When an In atom (neighbours O at 2.03, 2.11, 2.12, 2.28 and 2.32 Å; nearest metal Ga at 2.98 Å; 2.58 Å from the defect) at an O vacancy (charge +2; the missing O was bonded to 2 In and 2 Zn; nearest metals In at 2.0 Å, Zn at 2.5 Å, In at 2.6 Å, Zn at 3.1 Å and Zn at 3.3 Å) in low-density a-InGaZnO₄ (ρ = 5.53 g/cm³) is calculated with r²SCAN ΔSCF (remark: not checked against measurements; a learned potential made the glass; includes a lasting rearrangement of the glass; without the cell's charged background, about 0.2 eV higher per unit of positive charge), the E_B(In 3d) − ⟨E_B(In 3d, defect-free film)⟩ is 0.58 eV.